Simulation summary

compound; system; functional; remark; stable charge across the gap of amorphous InGa3Zn2O8 [e]
interstitial H near the interface of amorphous HfO2 on amorphous InGa3Zn2O8; 3.3 Å into the amorphous InGa3Zn2O8 from interface 2, bonded to 1 O at charge +1, bonded to 1 O at charge -1; TASK; "one site in one model; shallow levels aren't counted; includes a wider rearrangement of the stack; its depth differs with its charge"; 1
substitutional Al on an Ga site near the amorphous Al2O3/amorphous InGa3Zn2O8 interface; distance from interface 1 into the amorphous InGa3Zn2O8: 0.3 Å; TASK; "one site in one model; shallow levels aren't counted"; 0.00